Calculated properties

## trigonal BaMgZn2Ga2 (P-3m1)
DFT-HSE06 results
volume: 22.7 Å³/atom

## cubic Si3As4 (Fd-3m)
PET-OMat-S (machine-learned potential) results
volume: 20.5 Å³/atom

## TaRuAs (F-43m), -1.5% biaxial strain in the (111) plane
PET-OMat-S (machine-learned potential) results
volume: 17.5 Å³/atom

## Ga2PSb (R3m)
DFT-HSE06 results
volume: 24.5 Å³/atom